First-principles data

Co substituting for Al at the Σ3 (111)[1-10] symmetric tilt grain boundary in CsCl-type NiAl, number of solute atoms per unit GB area = 3.52 nm⁻² by LDA -> Co dopant magnetic moment 1.16 Bohr magnetons
beta-Si3N4 (P63/m), Re on Si's site, net spin 1 μB at charge -2 and 0 μB at charge -3 by DD-r2SCAN (remark: one charge is never the lowest (negative U); such values missed their lab check) -> Eem^vert (e⁻ capture, initial q = -2) 1.75 eV, vertical defect-to-conduction-band transition energy, initial charge -3 3.46 eV, Eem for hole capture at q = -3 (vertical, if radiative) 3.50 eV, E_abs for hole photoemission to the valence band from q = -2 (vertical) 5.21 eV